First-principles data

We ran r2SCAN+rVV10 on scandium hafnium nitride (Sc3HfN4) [Cmmm] and found that its formation enthalpy is -2.26 eV per atom.
We ran DFT (r2SCAN) on AlW6O15F6 [R-3] and found that its formation enthalpy is -2.64 eV per atom.
We ran DFT (r2SCAN) on Al3Te5 [Pnnm] and found that its formation enthalpy is -0.49 eV per atom.
When lead beryllium oxide (PbBe15O16) [P3] is calculated with DFT (r2SCAN), the formation enthalpy is -2.78 eV per atom.
We ran DFT (r2SCAN) on Sc2AuZn intermetallic [P4/mmm] and found that its formation enthalpy is -0.65 eV per atom.
We ran r2SCAN+rVV10 on FeSeS [P213] and found that its formation enthalpy is -0.42 eV per atom.
We ran DFT (r2SCAN) on Hf2N [P42/mnm] and found that its formation enthalpy is -1.35 eV per atom.
When InGaP2 [Pmn21] is calculated with r2SCAN+rVV10, the formation enthalpy is -0.41 eV per atom.
When rock-salt lanthanum nitride is calculated with r2SCAN+rVV10, the formation enthalpy is -1.58 eV per atom. When it is measured, the formation enthalpy is -299.4 kJ/mol (298 K).
We ran DFT (r2SCAN) on Ca3Lu2Si3O12 [Ia-3d] and found that its formation enthalpy is -3.45 eV per atom.
When CrMnCo4GaSn [P4/mmm] is calculated with DFT (r2SCAN), the formation enthalpy is -0.08 eV per atom.
When tin arsenide (SnAs2) [Pbam] is calculated with r2SCAN+rVV10, the formation enthalpy is -0.05 eV per atom.
We ran HSE06+D3 on (SF3)(BF4) (trifluorosulfonium tetrafluoroborate) [P213] and found that its formation enthalpy is -2.30 eV per atom. Experimentally, (SF3)(BF4) (phase not stated) has a formation enthalpy of -2025 kJ/mol (298 K).
When perovskite LiNiH3 is calculated with DFT (r2SCAN), the formation enthalpy is -0.29 eV per atom.
When indium tin fluoride (InSnF6) [R-3] is calculated with DFT (r2SCAN), the formation enthalpy is -2.59 eV per atom.
When Sc2Se3 (scandium(III) selenide) [Fddd] is calculated with hybrid DFT (HSE06), the formation enthalpy is -1.94 eV per atom.
When BeAl2Se4 [P-42m] is calculated with r2SCAN+rVV10, the formation enthalpy is -0.98 eV per atom.
When Pd5Cu2In2 intermetallic [P42/mnm] is calculated with DFT (r2SCAN), the formation enthalpy is -0.37 eV per atom.
When Fe3Sn [Pm-3m] is calculated with DFT (r2SCAN), the formation enthalpy is 0.09 eV per atom.
When tin silicide (SnSi) [P63mc] is calculated with hybrid DFT (HSE06), the formation enthalpy is 0.16 eV per atom.
When SrN2 (strontium diazenide) [I4/mmm] is calculated with DFT (r2SCAN), the formation enthalpy is -0.65 eV per atom.
When Ba2NbSbO6 [R3] is calculated with DFT (r2SCAN), the formation enthalpy is -2.68 eV per atom.
We ran r2SCANh on NaTiOF3 [Ama2] and found that its formation enthalpy is -3.42 eV per atom.
When Fe2TiO5 [C2/c] is calculated with hybrid DFT (HSE06), the formation enthalpy is -2.27 eV per atom. In the lab, Fe2TiO5 (pseudobrookite, Cmcm) shows a formation enthalpy of -1753.5 kJ/mol (298 K).